First-principles data

Q: What does HSE06 on r²SCAN+rVV10 geometries give for polar orthorhombic (Pca21) Hf₀.₅Zr₀.₅O₂ with Ti on 6.25% of the cation sites ((111) film at 0% biaxial strain, one quasi-random Hf15Zr15Ti2O64 cell, uniform polarization reversal through the tetragonal structure)?
A: The calculated energy band gap (at the transition state) is 4.88 eV.

Q: What does HSE06 (partly with r²SCAN force constants) + T-matrix and Boltzmann transport give for P-site H (HP) in GaP (charge +2, H relaxed off the site, no free-carrier scattering, 1e20 defects/cm³) (remark: the same calculation in r2SCAN missed its lab check on dopants that give free carriers; rough, as an atom is too loosely held to be harmonic)?
A: The average inverse relaxation time for phonon-defect scattering at 0.5 THz (mass term only) is 0.0016 ns⁻¹, the average inverse relaxation time for phonon-defect scattering at 1 THz (mass term only) is 0.026 ns⁻¹, the average inverse relaxation time for phonon-defect scattering at 1.5 THz (mass term only) is 0.14 ns⁻¹, the average inverse relaxation time for phonon-defect scattering at 2 THz (mass term only) is 0.51 ns⁻¹ and the average inverse relaxation time for phonon-defect scattering at 3 THz (mass term only) is 4.5 ns⁻¹.

Q: What does r²SCAN+rVV10 give for a heterostructure of monolayer Bi₂Se₃ on polar monolayer α-In₂Se₃ (1×1 on 1×1 cells, the polar layer strained to fit, the polar layer's dipole away from Bi2Se3, which lies on its sixfold side) (remark: not checked against measurements)?
A: The interlayer E_bind is 17.50 meV/Å², the interlayer distance between facing atomic planes is 2.880 Å and the charge transfer in electrons from the polar layer to Bi₂Se₃ is -1.97 ×10¹² cm⁻².

Task: estimate the r²SCAN+rVV10 result for atomic Cl/TiN(100), clean surface (coverage 0.86 per nm²).
Answer: shortest bond from adsorbate Cl to surface Ti 2.35 Å

Q: What does transition-state theory on optB88-vdW//r²SCAN+rVV10 give for the reaction O-H* + RuCp2 → O-Ru(C5H5)* + CpH (RuCp2 = bis(cyclopentadienyl)ruthenium) at a full inhibitor layer of bis(dimethylamino)dimethylsilane (bound by SiMe2(NMe2)2 + H* → SiC4H12N* + C2H7N; 2.1 per nm²) on OH-terminated amorphous SiO₂ (4.1 OH nm⁻²) (1.45 nm² cell, gas at 10 Pa) (remark: not checked against measurements; an unconfirmed saddle; one patch of a glass that a learned potential made; the separated products may be too high; the slab has a lower form; with estimated vibrations)?
A: The log₁₀ of the net reaction rate per surface site (s⁻¹) at 150 °C, side reactions ignored is -18.6, the log₁₀ of the net reaction rate per surface site (s⁻¹) at 250 °C, side reactions ignored is -14.4 and the log₁₀ of the net reaction rate per surface site (s⁻¹) at 350 °C, side reactions ignored is -11.9.

Q: What does r2SCAN give for a freestanding 1.81 nm (110) film of MoSi₂ (I4/mmm) (8 atomic layers, with 5.6 N atoms/nm² adsorbed in an ordered layer on the top face, 300 K, current along [1-1-1]) (remark: not checked against measurements)?
A: The width-normalised Sharvin conductance GSh/W is 4.90 G₀/nm, the ballistic electrical conductance divided by cross-section area is 0.209 ×10¹⁵ S/m², the specific ballistic conductance (G/A) divided by its bulk value is 1.55, the σ/σ_bulk (same constant τ) is 0.800 and the ballistic conductance relative to the clean film along the same crystal direction is 0.766.

Q: What does r²SCAN+rVV10 give for H-covered Ir(100) at a coverage of 20.4 H atoms/nm², starting from the clean surface (1.18 nm² cell)?
A: The number of severed backbonds in the slab cell is 0.0.

Q: What does r2SCAN give for argon displaced off-center from the titanium lattice site in TiSi₂ (Fddd) (with a the shortest axis and c the longest) (remark: not checked against measurements; a host atom left its site as it relaxed)?
A: The E_f − E_f,min for Ar sites, Ti-rich limit bounded by zero native defect formation energy is 4.22 eV, the E_f − E_f,min for Ar sites, Si-rich limit bounded by zero native defect formation energy is 0.00 eV and the E_f − E_f,min for Ar sites at mid-range chemical potentials is 1.47 eV.

Task: estimate the PBE0-D3(BJ)//ωB97X-D3(BJ) result for gas-phase TaF₃Cl₂ fragmenting into TaF₂Cl₂ and atomic fluorine (remark: not checked against measurements).
Answer: bond cleavage energy at 0 K 5.59 eV

Task: estimate the a collision-limit estimate on PBE0-D3(BJ) result for the gas-phase reaction [Ge(NH2)2]2 → 2 Ge(NH2)2 (remark: not checked against measurements).
Answer: upper limit of log10 k∞ (k∞ in s⁻¹) at 200 °C 10.1, upper limit of log10 k∞ (k∞ in s⁻¹) at 300 °C 11.7 and upper limit of log10 k∞ (k∞ in s⁻¹) at 400 °C 12.8

Task: estimate the HSE06 on r²SCAN geometries result for a Zn atom (bonded to 4 O; 2.98 Å from the defect) at interstitial H (charge -1; as H on metal; nearest metals In at 1.9 Å, In at 1.9 Å, Ga at 2.7 Å, Zn at 3.0 Å and Zn at 3.0 Å) in amorphous phase of In-Ga-Zn-O with 3:1:1 cation stoichiometry (remark: such values missed their lab check; a learned potential made the glass; usually not the lowest form at this charge; includes a lasting rearrangement of the glass; the sign means little, as η is near 1).
Answer: electric quadrupole interaction constant C_Q(⁶⁷Zn) -26.4 MHz

Task: estimate the PBE0-D3(BJ)//ωB97X-D3(BJ) result for the gas-phase dissociation RhCp(CO)2 → Rh(CO)2 + Cp (remark: not checked against measurements).
Answer: bond cleavage energy at 0 K 3.69 eV